Computed values

Si2GeC (space group P-4m2), neutral C-on-Si antisite, 32-atom cell, from the pure elements by optB88-vdW (remark: doubtful: it includes the strain energy of another functional's geometry) => defect formation enthalpy ΔHf 2.3 eV
Ga4Al2N5P (space group P3m1, #156), neutral Al-site vacancy (VAl) (site 2 of 2), 36-atom cell, chemical potentials of the pure elements by DFT (r2SCAN) (remark: doubtful: it includes the strain energy of another functional's geometry) => defect formation enthalpy ΔHf 7.0 eV
Sc3In2N5 (space group Immm, #71), neutral Sc antisite on the In site (ScIn), 30-atom cell, chemical potentials of the pure elements by DFT (r2SCAN) => defect formation enthalpy ΔHf -4.6 eV
HfTi3O8 (space group C222), neutral Ti interstitial, 36-atom cell, from the pure elements by PET-OMat-S+D3(BJ) (machine-learned potential) => defect formation enthalpy ΔHf -0.7 eV